First-principles data

[transition-state theory on PBEsol with r2SCAN+rVV10's prefactor] one Mo adatom on Mo(110) with substitutional Au at x = 0.25 in the first atomic layer (remark: not checked against measurements; the adatom is metastable, as it's lower once it enters or rearranges the surface; the added element's arrangement is assumed; the prefactor is assumed, and may be tenfold off): rate per path of exchange with a surface atom (25 °C) = 0.00026 s⁻¹, rate per path of exchange with a surface atom (100 °C) = 0.43 s⁻¹, rate per path of exchange with a surface atom (250 °C) = 2000 s⁻¹, rate per path of exchange with a surface atom (400 °C) = 210000 s⁻¹
[transition-state theory on PBEsol with r2SCAN+rVV10's prefactor] one Ir adatom on Ir(111) with substitutional Au at x = 0.25 in the first atomic layer (remark: not checked against measurements; the added element's arrangement is assumed; the prefactor is assumed, and may be tenfold off): rate per path of exchange with a surface atom (25 °C) = 3.8e-14 s⁻¹, rate per path of exchange with a surface atom (100 °C) = 6e-09 s⁻¹, rate per path of exchange with a surface atom (250 °C) = 0.0050 s⁻¹, rate per path of exchange with a surface atom (400 °C) = 9.6 s⁻¹